First-principles data

ω-Zr (space group P6/mmm) / DFT-PBE / calculated band gap 0.00 eV; vs experimental value: band gap = 0 eV (ω, a metal, no gap)
AsCsSn (space group P6_3mc, #186) / PBEsol+D3(BJ) / calculated band gap 0.39 eV
BrCl2Cs3 (space group P-3m1, #164) / DFT-PBE / calculated band gap 5.12 eV
antifluorite Na2Te, +1.6% uniaxial strain along [110] / GW (G₀W₀@PBE) / calculated band gap 3.46 eV
AlBP2 (space group R3m, #160), -1.5% biaxial strain in the (11-20) plane / PBE0@PBE / calculated band gap 1.64 eV
AlB2N2P (space group P3m1, #156), +1.5% biaxial strain in the (0001) plane, other dimensions held / PBE0 / calculated band gap 1.79 eV
beta-LiAl (space group Fd-3m), -2% uniaxial strain along [110] / DFT (LDA) / calculated band gap 0.00 eV; vs experimental value: unstrained LiAl (NaTl type, Fd-3m): band gap = 0 eV (metallic, no gap)
wurtzite MgSe / GW (G₀W₀@PBE) / calculated band gap 4.08 eV; vs experimental value: MgSe (zinc blende, F-43m): band gap = 4.05 eV (300 K)